Calculated properties

CoSi2 (P6/mmm) by PBEsol => average DOS within approximately ±0.2 eV of the Fermi level 0.963 states/eV per atom, mean magnitude of the group velocity on the Fermi surface 3.681 10⁵ m/s, total-energy difference E − E_I4/mcm 702.5 meV atom⁻¹